Ag substituting for Mg (next to 3 Mg, 1 Pd and 3 Rh) in Mg6Rh2Pd in P-3m1 (1 in 24) was studied in optB88-vdW (remark: doubtful: it includes the strain energy of another functional's geometry), where its substitution energy equals 0.45 eV. Within r2SCAN meta-GGA, Au substituting for Pd (next to 3 Al and 8 Mg) in Mg4Pd2GaAl in P-6m2 (1 in 8) (remark: doubtful) is found to have a substitution energy of 0.28 eV. Within DFT (PBEsol), Cl substituting for B (site 1 of 5) in MgB7 in C2/m (1 in 56) is found to have a substitution energy of 6.96 eV. Within DFT-LDA, Se substituting for C (next to 3 Nb and 3 Ti) in TiNb3C2N2 in R3m (1 in 8) (remark: doubtful: it includes the strain energy of another functional's geometry) is found to have a substitution energy of 2.47 eV. Ti incorporated on the Zr sublattice in HfZr2B6 in P6/mmm (1 in 12) was studied in r2SCAN meta-GGA, where its substitution energy equals 0.21 eV. Within DFT (PBEsol), Ni incorporated on the Zn sublattice in ZnIn7 in Fm-3m (1 in 4) (remark: doubtful) is found to have a substitution energy of 0.47 eV. Cu substituting for Ni in TiRuNiAl in F-43m (1 in 8) was studied in rev-vdW-DF2 (remark: doubtful: it includes the strain energy of another functional's geometry), where its substitution energy equals 0.83 eV. Bi substituting for Co in TiCoSi in P-62m (1 in 9) was studied in mBEEF (remark: doubtful: it includes the strain energy of another functional's geometry), where its substitution energy equals 3.76 eV. Within r²SCAN+SOC, Y substituting for Ca in CaAg2 in Imma (1 in 8) (remark: doubtful: it includes the strain energy of another functional's geometry) is found to have a substitution energy of 0.10 eV. Li incorporated on the Ga sublattice (site 2 of 3) in Ga7Te10 in R32 (1 in 14) was studied in DFT (PBEsol), where its substitution energy equals -0.84 eV. Ga substituting for Ta in theta-TaN in P-6m2 (1 in 18) was studied in PET-OMAD-S (machine-learned potential), where its substitution energy equals 3.29 eV. Ni incorporated on the Hg sublattice in stannite Cu2HgGeS4 in I-42m (1 in 4) was studied in SevenNet-0 (machine-learned potential), where its substitution energy equals -0.10 eV. Sb incorporated on the As sublattice (site 4 of 6) in BaAs2 in Pc (1 in 24) was studied in SevenNet-l3i5 (machine-learned potential), where its substitution energy equals 0.11 eV. Ga incorporated on the Au sublattice in Au12Ge in Im-3 (1 in 24) was studied in r2SCAN meta-GGA (remark: doubtful), where its substitution energy equals -0.60 eV. Cd incorporated on the Cu sublattice in infinite-layer CaCuO2 (1 in 8) was studied in r2SCAN meta-GGA, where its substitution energy equals 0.41 eV. As incorporated on the S sublattice in ordered WS0.5Se0.5Te in P3m1 (1 in 4) was studied in r²SCAN+D3(BJ), where its substitution energy equals 1.57 eV. I incorporated on the Cl sublattice in a sheet of ScOCl (scandium oxide chloride) (1 in 8) was studied in rSCAN (remark: doubtful: it includes the strain energy of another functional's geometry), where its substitution energy equals 1.15 eV. Si incorporated on the Sb sublattice in LaNiSb in P63/mmc (1 in 8) was studied in DFT-LDA (remark: doubtful: it includes the strain energy of another functional's geometry), where its substitution energy equals 0.51 eV. Vanadium incorporated on the Sn sublattice in ζ′-Au5Sn (1 in 4) was studied in SOGGA11 (remark: doubtful: it includes the strain energy of another functional's geometry), where its substitution energy equals 0.60 eV. Within HSE06+D3(BJ), Nb incorporated on the Sn sublattice (site 2 of 3) in HfSn3S8 in Pm (1 in 6) (remark: doubtful: it includes the strain energy of another functional's geometry) is found to have a substitution energy of -1.62 eV. Within PBEsol+SOC, Ga incorporated on the Si sublattice in SrAuSi in P-6m2 (1 in 8) is found to have a substitution energy of 0.18 eV. Within DFT (PBEsol), Cd incorporated on the Ga sublattice in Y3GaO in Cmcm (1 in 6) is found to have a substitution energy of 0.81 eV. Within HSE06 hybrid DFT, As incorporated on the Li sublattice in ferroelectric lithium metatantalate (1 in 8) (remark: doubtful: it includes the strain energy of another functional's geometry) is found to have a substitution energy of 6.54 eV. Within r²SCAN+rVV10, Ti incorporated on the Ge sublattice in GeBi4Te7 in P-3m1 (1 in 4) is found to have a substitution energy of -1.03 eV. Li incorporated on the Cu sublattice (next to 8 Al, 5 Cu and 1 Ir) in IrCo4Cu3Al8 in Pmm2 (1 in 6) was studied in PET-OMat-S (machine-learned potential), where its substitution energy equals 0.01 eV. Ga substituting for Al in NbCo3Al2 in P4/mmm (1 in 8) was studied in HSE06 hybrid DFT (remark: doubtful: it includes the strain energy of another functional's geometry), where its substitution energy equals 0.68 eV. Within DFT (PBEsol), Hf incorporated on the Ca sublattice in CaAgGe2 in Pnma (1 in 8) is found to have a substitution energy of 1.47 eV. Ga incorporated on the Sn sublattice (8-fold site) in BaPtSn3 in I4mm (1 in 15) was studied in HSE06 hybrid DFT, where its substitution energy equals 0.11 eV. S incorporated on the O sublattice in delafossite silver aluminium oxide in R-3m (1 in 26) was studied in MACE-MPA-0 (machine-learned potential), where its substitution energy equals 3.59 eV. As incorporated on the Sb sublattice (site 1 of 2) in Sc8BiSb5 in I-4 (1 in 10) was studied in MS2 (remark: doubtful: it includes the strain energy of another functional's geometry), where its substitution energy equals -0.55 eV. S incorporated on the Te sublattice in stannite Cu2HgSnTe4 (1 in 16) was studied in DFT (PBEsol), where its substitution energy equals -0.24 eV. Within DFT (PBEsol), B incorporated on the C sublattice (next to 3 Ta and 3 V) in HfTaVC2 in R3m (1 in 14) is found to have a substitution energy of 0.45 eV.